Calculated properties

HSE06 hybrid DFT predicts that interstitial Zn in amorphous Si3N4 (mean over sites) (remark: this method missed its lab check in oxides; a learned potential made the glass) has a vertical charge transition level above the VBM, charge +1 to +2 of 0.76 eV, a vertical transition level (+1 → +2), depth below the conduction band minimum of 3.42 eV, a vertical charge transition level above the VBM, charge +1 to 0 of 3.21 eV, a vertical transition level (+1 → 0), depth below the conduction band minimum of 0.97 eV, a vertical charge transition level above the VBM, charge 0 to +1 of 0.67 eV and a vertical transition level (0 → +1), depth below the conduction band minimum of 3.54 eV.